LDA predicts that AgLaPtAu [R3m] (remark: doubtful: it includes the strain energy of another functional's geometry) has a formation energy per atom of -0.55 eV/atom.
TM predicts that Na2Mg2Si2O7 [P-31m] has a formation energy per atom of -2.68 eV/atom.